Calculated properties

| Formula | System | Theory | Remark | Result |
|---|---|---|---|---|
| anatase TiO2 supercell of 8 formula units with 4 Ti replaced by Sc and 2 O vacancies | lowest-energy configuration found, relaxed to zero stress, space group C2/m, parent anatase axes with a ≤ b | PBEsol on r²SCAN+rVV10 geometries | not checked against measurements; the anatase cell is partly reconstructed | average scandium Born charge along a 4.09 e; average Sc Born charge Z* parallel to b 4.00 e; mean Born effective charge Z*cc of Sc 4.11 e; average titanium Born charge along a 4.34 e; average Ti Born charge Z* parallel to b 4.91 e; mean Born effective charge Z*cc of Ti 5.33 e |
| TiO2 (anatase, 8 f.u.) with Ti partially replaced by 4 Sc and 4 Ta | lowest-energy configuration found, relaxed to zero stress, space group P2/c, parent anatase axes with a ≤ b | PBEsol on r²SCAN+rVV10 geometries | not checked against measurements | average scandium Born charge along a 4.51 e; average Sc Born charge Z* parallel to b 4.51 e; mean Born effective charge Z*cc of Sc 4.00 e; average tantalum Born charge along a 6.12 e; average Ta Born charge Z* parallel to b 6.12 e; mean Born effective charge Z*cc of Ta 5.96 e |
| scandium-doped TiO2 anatase (2 Sc in place of titanium and 1 vacant oxygen site in 16 formula units) | most stable configuration found, fully relaxed, Pm symmetry, ideal anatase axes, a ≤ b | PBEsol on r²SCAN+rVV10 geometries | not checked against measurements | average scandium Born charge along a 4.63 e; average Sc Born charge Z* parallel to b 3.90 e; mean Born effective charge Z*cc of Sc 4.35 e; average titanium Born charge along a 6.34 e; average Ti Born charge Z* parallel to b 5.99 e; mean Born effective charge Z*cc of Ti 5.46 e |
| SrTiO3-based perovskite alloy with 1 Sc on the Ti sublattice and 1 F on the O sublattice per 8 formula units | lowest-energy configuration found, zero stress, space group Cm, pseudocubic axes with a ≤ b ≤ c | PBEsol on r²SCAN+rVV10 geometries | not checked against measurements | average scandium Born charge along a 5.38 e; average Sc Born charge Z* parallel to b 5.38 e; mean Born effective charge Z*cc of Sc 3.98 e; average oxygen Born charge along a -3.13 e; average O Born charge Z* parallel to b -3.13 e; mean Born effective charge Z*cc of O -2.90 e |